First-principles data

We ran DFT-r2SCAN on a dilute As impurity in ε-cobalt in P4132 and found that its Co-site substitutional solution enthalpy of As is 0.41 eV, its E_sol(As_Co) at the solubility limit is 0.83 eV and its change in supercell volume on replacing one cobalt atom with arsenic is 4.0 Å^3.